Calculated properties

Crystal; Symmetry; Theory; Remark; Result
tetragonal ZnSiN2; #122; MVS; -; hole mass (harmonic mean over directions) 1.179 m_e
rhombohedral NaIrSSe; #160; r²SCAN; -; hole mass (harmonic mean over directions) 0.930 m_e
cubic CuAg3Br4; #215; GFN1-xTB (tight binding); -; "hole mass (harmonic mean over directions) 2.578 m_e; shear modulus (Hill average) 6.49 GPa; Young's modulus (Hill average) 18.49 GPa; highest zone-centre vibration of the computed cell 175.0 cm⁻¹; energy of mixing from CuBr and AgBr in the F-43m structure -13.45 meV/atom; Poisson's ratio (Hill average) 0.424"
monoclinic K2TeBr4I2; #12; optB86b-vdW; -; hole mass (harmonic mean over directions) 1.233 m_e
Zn3Se2Te; C222; r²SCAN; -; hole mass (harmonic mean over directions) 0.274 m_e
monoclinic K2SnZn2Te4; #12; PBEsol+U; -; hole mass (harmonic mean over directions) 0.482 m_e
rhombohedral RaPtBr6; #166; SOGGA; -; hole mass (harmonic mean over directions) 1.171 m_e
W2Te3Se; Cm; optB88-vdW; -; hole mass (harmonic mean over directions) 1.162 m_e
tetragonal MgHgZn2S4; #115; GLLB-SC; -; hole mass (harmonic mean over directions) 0.523 m_e
Cs2Al2As2S; C2/m; PBEsol; -; "hole mass (harmonic mean over directions) 0.478 m_e; shear modulus (Hill average) 18.68 GPa; Young's modulus (Hill average) 45.82 GPa; Poisson's ratio (Hill average) 0.226; longitudinal speed of sound in a polycrystal 3.571 km/s"
trigonal Ge3SeTe2; #156; PBEsol+SOC; doubtful: the gap is so narrow that the bands may be inverted; hole mass (harmonic mean over directions) 0.180 m_e
monoclinic Na4AlInI6; #12; LDA; -; "hole mass (harmonic mean over directions) 0.413 m_e; energy of mixing from Na2AlI3 and Na2InI3 in the Immm structure 0.442 meV/atom"